PBEsol (partly with r2SCAN force constants) + T-matrix and Boltzmann transport gives Mg on Sn's site in rutile SnO2 (P42/mnm) (charge -2, no free-carrier scattering, 1e20 defects/cm³) (remark: the same calculation in r2SCAN missed its lab check on dopants that give free carriers) an average mass-only phonon-defect scattering rate at 1.5 THz of 0.53 ns⁻¹, an average mass-only phonon-defect scattering rate at 2 THz of 1.7 ns⁻¹, an average mass-only phonon-defect scattering rate at 3 THz of 11 ns⁻¹, an average mass-only phonon-defect scattering rate at 4 THz of 36 ns⁻¹, an average mass-only phonon-defect scattering rate at 6 THz of 49 ns⁻¹ and an average mass-only phonon-defect scattering rate at 8 THz of 63 ns⁻¹.
ωB97M-V/SMD//B3LYP-D4 predicts that the intermediate in the aqueous oxidation of the Si-H bond of Si(OSiH3)3-H (a cluster model of silicon's native oxide) by HO2⁻ (3 further explicit waters, etchant at 1 mol/L, multistep oxidation; at this point: adduct) has a Si-H Wiberg bond order (bond to the leaving group) of 0.80, an IAO partial charge of the central Si of 1.60 e and an IAO atomic charge on the departing H atom of -0.23 e.
RPBE on r2SCAN+rVV10 geometries predicts that a tetragonal PbTiO3(001) thin film (space group P4mm) with platinum (001) top and bottom electrodes shorted together (17 cation planes thick, ending in TiO2, fcc Pt strained to fit the film, abrupt single-domain model, with Zr in place of all the outermost cations at its top interface, polarized away from the top interface) (remark: not checked against measurements) has a change in electron barrier height at the top interface relative to the stoichiometric interface of -0.26 eV.
optB88-vdW//rev-vdW-DF2 predicts that the reaction CH3CO* → CH3* + CO* on W(110) (remark: not checked against measurements) has a reaction energy at infinite separation of the adsorbed species of 0.16 eV.
optB88-vdW//r2SCAN+rVV10 gives the reaction BuPO3H2 → O2P(OH)Bu* + H* (by O-H scission, opening one of the surface's Si-O bonds; BuPO3H2 = butylphosphonic acid) on methylated amorphous SiO2 (a model of SiOCH), with 2.8 Si-CH3 and 1.4 OH per nm² (1.45 nm² cell) (remark: r2SCAN+rVV10 missed its lab check on barriers; a lower path may exist; one patch of a glass that a learned potential made; the slab may have a lower form) a barrier height measured from the adsorbed state of 1.57 eV and a ΔE_TS (vs. separated reactants) of 0.15 eV.
HSE06-D3(BJ)//r2SCAN+rVV10 gives the reaction Hf(NMe2)4 → HfC8H24N4(H)* (in which the surface's O-H bond parts, with what it took from the surface in brackets; Hf(NMe2)4 = tetrakis(dimethylamido)hafnium) at a full inhibitor layer of ethanol (bound by EtOH + OH* → C2H5O* + H2O; 5.9 per nm²), less one molecule per cell, on amorphous HfO2 with 6.7 OH per nm² (1.19 nm² cell) (remark: not checked against measurements; a product has no bond to the surface, and might desorb; one patch of a glass that a learned potential made) a final-state energy with products adsorbed, relative to reactants at infinite separation of -0.23 eV.
DFT-r2SCAN predicts that dissolved Fe in cubic titanium nitride (TiN) (Fm-3m) (rich limits set by the pure elements or spontaneous vacancies, ignoring other compounds) (remark: this method missed its lab check) has an activation energy for Ti-vacancy-mediated diffusion at equilibrium under Ti-rich conditions, referenced to the most stable site of 5.39 eV, an equilibrium activation energy for diffusion by the N vacancy mechanism, relative to its most stable site (Ti-rich limit) of 3.97 eV, an equilibrium activation energy for diffusion by the Ti vacancy mechanism, relative to its most stable site (N-rich limit) of 3.18 eV and an activation energy for N-vacancy-mediated diffusion at equilibrium under N-rich conditions, referenced to the most stable site of 10.61 eV.
rev-vdW-DF2 gives the surface step CHCHCCHCHO* + O* → CHCHCCHCO* + OH* on the (111) face of copper a length of the breaking C-H bond in the transition state of 1.39 Å, a length of the forming H-O bond in the transition state of 1.31 Å, an absolute value of the transition-state imaginary frequency, frozen slab of 1546 cm^-1, a q_Bader(ads) at the TS of -1.88 e and a change in forward activation energy on including zero-point energy of -0.18 eV.
DFT-HSE06 predicts that a Ru_{W} center in 2H-tungsten disulfide has a photoluminescence linewidth at 300 K for recombination of a conduction-band electron with the defect in charge state +1 of 0.24 eV.
DFT-PBEsol gives wurtzite-phase Al0.67Sc0.33N in which 2.08% vacancies on the cation sublattice are compensated by 2.08% vacancies on the nitrogen sublattice (stress-free, one quasi-random Al31Sc16N47 cell) (remark: the same calculation in r2SCAN+rVV10 missed its lab check) a high-frequency relative permittivity ε_∞ perpendicular to c of 5.48 and an optical dielectric constant along the c-axis of 5.86.
CCSD(T)//PBE0-D3(BJ) gives the gas-phase reaction MoCpMe(CO)3 + NH3 → MoCp(NH2)(CO)3 + CH4 (remark: not checked against measurements; the barrier from the reactants' complex may be much higher) a one-step barrier height in enthalpy at 298 K with respect to the free reactants of 235.3 kJ/mol.
scalar-relativistic r2SCAN gives an isolated pair of neutral H and Os atoms (lowest electronic state found, spin-unrestricted) a ⟨S²⟩ at 0.3 Å of 3.76, a ⟨S²⟩ at 0.35 Å of 3.76, a ⟨S²⟩ at 0.4 Å of 3.76, a ⟨S²⟩ at 0.45 Å of 3.76, a ⟨S²⟩ at 0.5 Å of 3.76 and a ⟨S²⟩ at 0.6 Å of 3.77.
DFT-r2SCAN predicts that N on C's site next to a vacancy of Si in 4H-SiC (P63mc) (in its lowest form at each charge) (remark: not checked against measurements) has a lowest principal elastic dipole moment at charge 0 (positive sign: defect expands the lattice) of -4.0 eV, a middle principal value of the elastic dipole tensor P_ij at q = 0 (positive = expands the crystal) of -1.1 eV and a highest principal component of the elastic dipole tensor, P_max (charge state 0, positive for expansion of the host) of 6.8 eV.
DFT-HSE06 predicts that N occupying the oxygen site in amorphous 5:1:6 In-Ga-Zn oxide (at an O site originally bonded to Zn at 1.90 Å, Zn at 1.93 Å, In at 2.09 Å) (remark: a learned potential made the glass; not checked against measurements, and a related check on crystals missed; a single hole may be bound too weakly; one site in one model) has a donor ionization energy (1+/0) of 0.78 eV, a trap depth E_c − E_t (0/1-) of 0.52 eV, a trap level E_t − E_v (1+/0) of 1.44 eV and an acceptor ionization energy (0/1-) of 1.70 eV.
DFT (LDA) gives ZrO2:Si (12.5 cat%) in the monoclinic P21/c phase (stress-free, one quasi-random Zr28Si4O64 cell) (remark: not checked against measurements; the monoclinic phase is strongly distorted; a more distorted form of the stress-free monoclinic phase is lower) a shortest cell edge in the pseudocubic setting of 5.036 Å, a length of the middle pseudocubic axis of 5.046 Å and a longest pseudocubic lattice parameter of 5.279 Å.
optB88-vdW//rev-vdW-DF2 predicts that the reaction Al(C2H5)3F* → Al(C2H5)3* + F* on Al-terminated γ-TiAl(110) (remark: this method puts whole depositions too far uphill) has a reaction energy at infinite separation of the adsorbed species of 0.46 eV.
r2SCAN+rVV10//rev-vdW-DF2 predicts that the reaction Co(EtCp)2(g) + 5 H2(g) → Co(s) + 7 C2H4(g) (remark: this method missed its lab check, putting depositions too far uphill) has a reaction energy without zero-point or thermal corrections of 2.01 eV, a reaction free energy ΔG(T = 200 °C, p_i = 1 bar for each gas) of 0.85 eV, a reaction free energy ΔG(T = 300 °C, p_i = 1 bar for each gas) of 0.51 eV and a reaction free energy ΔG(T = 400 °C, p_i = 1 bar for each gas) of 0.19 eV.
DFT-r2SCAN gives an In atom (bonded to 5 O; 3.56 Å from the defect) at an O vacancy holding one H (charge +1; as H on metal; the missing O was bonded to 1 In, 1 Ga and 1 Zn; nearest metals In at 2.0 Å, Zn at 2.0 Å, Ga at 3.4 Å, In at 3.6 Å and Zn at 4.1 Å) in a-InGaZnO4 at a low density of 4.75 g/cm³ (remark: not checked against measurements; a learned potential made the glass; without the cell's charged background, about 0.2 eV higher per unit of positive charge; with the core hole its sign may differ) an initial-state In 1s binding energy relative to the average for indium in the defect-free film of -0.71 eV and an initial-state In 1s core-level shift (CLS) from the same atom's binding energy in the pristine structure of 0.11 eV.
detailed balance with unit sticking on rev-vdW-DF2 gives Rh(MeCp)(chd) adsorbed on Rh(111) (chd: 1,3-cyclohexadiene) (remark: this method missed its lab check on binding energies) a base-10 logarithm of the desorption rate constant in s⁻¹ at 200 °C of 3.0, a base-10 logarithm of the desorption rate constant in s⁻¹ at 300 °C of 5.4 and a base-10 logarithm of the desorption rate constant in s⁻¹ at 400 °C of 7.1.
PBEsol + spin-orbit coupling + Landauer transport predicts that P at the Σ3 (111)[1-10] symmetric tilt grain boundary (coherent twin) in fcc Ir (substituting for Ir, 3.12 solute atoms per nm²) (remark: the same calculation in r2SCAN missed its lab check on pure metals' clean boundaries; may not be converged) has a Δγ_GB (specific resistance change from the clean GB) of 0.293 fΩ m², a resistance-area product of 0.430 fΩ m², an electron reflection coefficient R (mean) of 43.9 % and a G/A (Landauer) of 1.019 ×10¹⁵ S/m².
RPBE//rev-vdW-DF2 predicts that the reaction CH3CCHC* → CH2CCHC* + H* on Al-terminated θ-CuAl2(001) (remark: not checked against measurements; the surface itself rearranges) has a reaction energy at infinite separation of the adsorbed species of 0.83 eV.
ωB97M-V without VV10//ωB97X-D3(BJ) predicts that gaseous Ru(PhEt)(C4H6) (name: (butadiene)(ethylbenzene)ruthenium) (remark: not checked against measurements) has a static electronic polarizability (α_xx + α_yy + α_zz)/3 of 24.5 Å^3.
r2SCAN+rVV10 on rescaled rev-vdW-DF2 geometries gives O in place of one Ru atom 0.8 Å below the stepped Ru(10-15) surface (O relaxes off the site) (remark: the same calculation in rev-vdW-DF2 missed its lab check on pure metals; metastable, as the impurity lies lower away from the site) an O-for-Ru substitutional energy with μ(O) = E(H2O, gas) − E(H2, gas) and μ(Ru) = E(solid Ru) per atom of 1.34 eV and an E_seg (vs. equivalent site 3.9 Å deep, negative when this site is preferred) of -2.36 eV.
rev-vdW-DF2 predicts that the transition state for diffusion of O into the Si-terminated tetragonal MoSi2(112) surface (1.2 O atoms/nm², between its most stable site up to 2.15 Å deep and that 2.15 to 4.3 Å deep) has a Δz of O from the topmost clean-surface atoms (positive outward) of -3.02 Å, a shortest O–Si distance of 1.81 Å, a shortest O–Mo distance of 1.99 Å and a partial charge on O from Bader analysis of -1.52 e.
r2SCAN + spin-orbit coupling gives CsCl-type LuIr (r2SCAN structure) a Fermi velocity averaged over the Fermi surface of 5.22 ×10⁵ m/s.
r2SCAN+rVV10 gives Si(OEt)4 adsorbed on bare anatase TiO2(101) (coverage 0.52 per nm², intact) (remark: at best metastable, as a reacted form is lower in r2SCAN+rVV10) a minimum O-Ti distance between adsorbate O and surface Ti of 2.31 Å, a largest adsorption-induced change in C-O bond length of 0.056 Å and a largest adsorption-induced change in Si-O bond length of 0.047 Å.
B3LYP-D4/C-PCM predicts that the second transition state in the aqueous cleavage of the Si-O bond of Si(OH)3-OSiH3 (a cluster model of SiO2) by acetic acid (3 further explicit waters, etchant at 1 mol/L, associative path; at this point: Si-O breaks and H transfer) has a r(Si–O_leaving) of 2.290 Å and an absolute value of the imaginary frequency of 136 cm^-1.
CCSD(T)//ωB97X-D3(BJ) gives the gas-phase dissociative electron attachment e⁻ + Al(vinyl)Cl2 → Al(vinyl)Cl + Cl⁻ (remark: not checked against measurements) a thermochemical onset at 0 K of 1.61 eV.
r2SCAN with HSE06 band edges gives a Cr_{i} center in cubic scandium oxide (Ia-3) (remark: a lower state may be missing; a further charge may be stable) a lowest stable charge state of 0.00 e.
r2SCAN+rVV10 gives the reaction Mo(NtBu)2(NMe2)2 → C12H29MoN4* + H* (by C-H scission; Mo(NtBu)2(NMe2)2 = bis(tert-butylimido)bis(dimethylamido)molybdenum) on bare platinum(111) (1.07 nm² cell) (remark: its electronic state is in doubt) a C–H separation at the saddle point for the bond that breaks of 1.46 Å, a lower bound on the saddle-point imaginary frequency of 883 cm^-1 and a zero-point energy correction to the transition-state energy relative to the separated reactants of -0.05 eV.
transition-state theory with Eckart tunneling on ωB97M-V//ωB97X-D3(BJ) gives the gas-phase abstraction Ru(EtCp)2 + CH3 → Ru(cyclo[C(CHCH3)CHCHCHCH])(EtCp) + CH4 (remark: not checked against measurements) a log10 of the fraction of collisions leading to reaction at 100 °C (high-pressure limit) of -9.2, a log10 of the fraction of collisions leading to reaction at 200 °C (high-pressure limit) of -8.2, a log10 of the fraction of collisions leading to reaction at 300 °C (high-pressure limit) of -7.5 and a log10 of the fraction of collisions leading to reaction at 400 °C (high-pressure limit) of -6.9.
PBE0-D3(BJ)//ωB97X-D3(BJ) gives the gas-phase dissociation AlH(NiPr2) → AlH + NiPr2 (remark: not checked against measurements) a bond strength (BDE, 0 K) of 2.46 eV.